Simulation summary

DFT (PBEsol) gives tantalum vanadium oxide (Ta3VO10) (space group #6) (at 10 GPa) a cell volume per atom of 12.7 A^3/atom.